Calculated properties

Ir2TaSi (space group Cmcm, no. 63) was studied in r²SCAN, where its reflectance (450 nm) equals 51 %, its reflectance (550 nm) equals 53 %, its reflectance (633 nm) equals 55 % and its reflectance (650 nm) equals 55 %. barium superoxide (Ba(O2)2) (space group C2, no. 5) was studied in r²SCAN, where its formation energy equals -1.18 eV/atom. In experiments on PbZrO3 (Pbam), the density is 8.3 g/cm³ and the bulk modulus is 102 GPa. Within r²SCAN, lead(II) zirconate (PbZrO3) (space group Imma, no. 74) is found to have a shear modulus of 76.0 GPa, a Young's modulus of 197 GPa, a Poisson ratio of 0.30, a density of 8.13 g/cm³, a hydrostatic bulk modulus of 162 GPa and a universal anisotropy index of 0.09. Within r²SCAN, Y3MgCu3 (space group Cmcm, no. 63) is found to have a field gradient Vzz (Mg) of 1.50 ×10²¹ V/m², a field gradient's asymmetry (Mg) of 0.36, a quadrupole coupling size (Mg) of 7.21 MHz and a highest NQR line (Mg) of 2.11 MHz.